First-principles data

We ran harmonic transition-state theory on rev-vdW-DF2 on the reaction Ru(cyclo[C(CHCH3)CHCHCHCH])(dmpd)* → Ru(dmpd)* + cyclo[C(CHCH3)CHCHCHCH]* on Ru(0001) (dmpd: 2,4-dimethylpentadienyl) (remark: this method missed its lab check on barriers) and found that its log10 of the backward rate constant in s⁻¹ (300 °C, per site at unit coverages) is 3.8.
We ran rev-vdW-DF2 on CH₃C(CH₂)NH₂ adsorbed on the Pt(111) surface (remark: this method missed its lab check on binding energies) and found that its harmonic free energy of adsorption at 10 Pa (200 °C) is -0.56 eV, its harmonic free energy of adsorption at 10 Pa (300 °C) is -0.25 eV and its harmonic free energy of adsorption at 10 Pa (400 °C) is 0.05 eV.
We ran r2SCAN + Kubo-Greenwood on PBEsol geometries on Cl randomly substituted for Al in CuAl₂ (I4/mcm) (11.9 defects per 100 lattice sites, i.e. 18% of the Al sublattice, static lattice, directionally averaged) (remark: the lattice partly rebuilt itself on relaxing; a cell changed shape, which a film might not allow) and found that its residual resistivity is 123 μΩ cm and its residual resistivity per defect concentration is 10 μΩ cm per % of sites.
We ran r²SCAN on solute Re atoms in VN (P-6m2) (chemical potentials bounded by the elemental phases or spontaneous vacancy formation, competing compounds not considered) (remark: this method missed its lab check) and found that its equilibrium activation energy of diffusion by V vacancies, from its most stable site (V-rich) is 7.36 eV and its equilibrium activation energy of diffusion by V vacancies, from its most stable site (N-rich) is 4.65 eV.
We ran BEEF-vdW on rescaled rev-vdW-DF2 geometries on interstitially dissolved F in the subsurface region of CoSi(100) terminated by Co and Si (areal fluorine concentration 1.3 nm⁻², lowest-energy configuration with the atom in the first 2.15 Å below the surface) (remark: the same calculation in rev-vdW-DF2 missed its lab check on pure metals; the clean slab may be magnetic) and found that its absorption energy (F taken from gaseous HF minus ½ H2, negative if exothermic) is 4.09 eV.
We ran r2SCAN+rVV10 on a surface Cl atom (bonded to Al of the adsorbate; 2.2 Å above the adsorbate-free surface's top heavy atom) beside reacted AlEt3 (split into C4H10AlCl (with Cl from the slab, with no bond to the surface) and C2H5 (on Si)) on Cl-terminated Si₀.₅Ge₀.₅(100)-(2×1) (one Cl per dimer atom) (adsorbed at an areal density of 0.82/nm²) (remark: one random arrangement of the alloy; other products may be lower) and found that its bond length Cl-Al (to the adsorbate) is 2.14 Å.
We ran r2SCAN with HSE06 band edges + a polaron self-interaction correction on a potassium atom occupying an aluminum lattice site in GaAl₃P₄ (P-43m) (ordered alloy, at the chemical-potential limit that minimizes the defect formation energy, μ_K = -0.84 eV and μ_Al = -1.11 eV referenced to the elements) (remark: not converged with the cell's size; not checked against measurements) and found that its formation energy with Fermi level at valence band top (charge -1) is 5.58 eV and its formation energy with Fermi level in mid gap is 4.43 eV.
We ran ωB97X-D3(BJ) on the gas-phase protolysis ZrF4 + (CH3)3CNH2 → Zr((CH3)3CNH)F3 + HF and found that its Zr-F distance (reacting bond in the first reactant) is 1.90 Å, its Zr-F Mayer bond order (reacting bond in the first reactant) is 0.92, its Hirshfeld charge on the Zr in the first reactant is 1.06 e, its H-N distance (reacting bond in the second reactant) is 1.02 Å and its H-N Mayer bond order (reacting bond in the second reactant) is 0.99.
We ran DD-RSH-CAM on a tungsten atom occupying an aluminum lattice site in MgAl₂O₄ spinel (remark: spin-orbit coupling matters here, and is left out; less sure for a partly filled d or f shell; the host's gap may be too wide) and found that its transition level above valence band (+3/+2) is 3.05 eV, its transition level below conduction band (+3/+2) is 6.18 eV, its transition level above valence band (+2/+1) is 4.08 eV, its transition level below conduction band (+2/+1) is 5.15 eV, its transition level above valence band (+1/0) is 5.28 eV and its transition level below conduction band (+1/0) is 3.96 eV.
When F randomly substituted for Al in Al (Fm-3m) (c = 5.8/100 per lattice site) is calculated with GGA-PBEsol (remark: many defects may have changed form on relaxing), the shortest distance from F to the nearest F is 2.32 Å, the shortest distance from F to the nearest Al is 1.81 Å and the shortest distance from Al to the nearest Al is 2.60 Å.
When the reaction Mo(CO)5* → Mo(CO)4* + CO* on Mo/Si-terminated tetragonal MoSi2(110) is calculated with harmonic transition-state theory on r2SCAN+rVV10//rev-vdW-DF2 (remark: the same calculation in rev-vdW-DF2 missed its lab check on barriers; a pose with a barely broken bond is lower; the barrier may be far too high, as the path may not begin at the reactant's lowest pose; no saddle, as the path falls straight to the products), the log10 of the forward rate constant in s⁻¹ (200 °C) is 10.9, the log10 of the forward rate constant in s⁻¹ (300 °C) is 11.4 and the log10 of the forward rate constant in s⁻¹ (400 °C) is 11.8.
We ran one-shot HSE06 on r2SCAN+rVV10 orbitals and geometries on a substrate-free ZrO₂ film with a thickness of 8 cation layers, cut parallel to the (011) plane of the polar Pca21 crystal (polar axis along c, 4 H₂O adsorbed on each surface and 1 H⁺ transferred from the positive to the negative surface per 38 Å² cell) (remark: not checked against measurements; the bare film is only metastable; some molecules are loosely bound and turn easily; sensitive to the arrangement of H) and found that its change in ionisation energy from the bare film (from the bulk band edge, mean of both faces) is 0.18 eV.